Calculated properties

vacuum-separated Hf0.5Zr0.5O2 (110) slab containing 8 cation planes and constructed from the non-centrosymmetric orthorhombic structure (space group Pca2_1), polarization along the c axis, alternating Hf/Zr layers, coverage of 1 HF per 37 Å² on each surface by r2SCAN+rVV10 (remark: not checked against measurements; sensitive to the arrangement of H; the k-mesh can miss a band edge) => electron affinity (from the bulk band edge, mean of both faces) 3.01 eV
a free-standing (111) film of 8 cation layers cut from polar orthorhombic (Pca21) ZrO2, polar axis c, with 4 × (O replaced by 2 F) on each face per 46 Å² cell by one-shot HSE06 on r2SCAN+rVV10 orbitals and geometries (remark: not checked against measurements; the k-mesh can miss a band edge) => electron affinity (from the bulk band edge, polarization's positive face) 2.99 eV, electron affinity (from the bulk band edge, polarization's negative face) 4.89 eV
free-standing (11-20)-cut membrane of corundum-structured Al2O3 (R-3c) comprising 6 cationic layers, NH3 adsorbed on both surfaces at 2 per 36 Å² each, indexed to lattice parameters 4.8, 4.8 and 13.0 Å by one-shot HSE06 on r2SCAN+rVV10 orbitals and geometries (remark: not checked against measurements; sensitive to the arrangement of H; the k-mesh can miss a band edge) => electron affinity (from the bulk band edge, mean of both faces) -1.81 eV
isolated slab with 5 metal-atom layers built from bulk P21/c HfO2 in the (111) orientation, surface excess of 1 O per 49 Å² on each side, as peroxo species by r2SCAN+rVV10 (remark: not checked against measurements; the k-mesh can miss a band edge) => electron affinity (from the bulk band edge, mean of both faces) 3.03 eV
freestanding (001)-oriented rutile TiO2 (P42/mnm) film 10 cation layers thick, 2 adsorbed NH3 per face in a 2×2 cell (84 Å²) by one-shot HSE06 on r2SCAN+rVV10 orbitals and geometries (remark: not checked against measurements; sensitive to the arrangement of H; one-shot gaps come out too wide in this compound; the k-mesh can miss a band edge) => electron affinity (from the bulk band edge, mean of both faces) 2.23 eV